DFT results

Within PBEsol0, SnSb2O6 (R3, No. 146) (R3 order with 45% unlike pairs) (remark: doubtful: it includes the strain energy of another functional's geometry) is found to have a configurational energy relative to the ordered R3 structure containing 50% unlike pairs of -11.35 meV/atom.
Within DFT-LDA, InAl3O6 (R32) (R3 order with 38% unlike pairs) (remark: doubtful: it includes the strain energy of another functional's geometry) is found to have a configurational energy relative to the ordered R3 structure containing 50% unlike pairs of 10.79 meV/atom.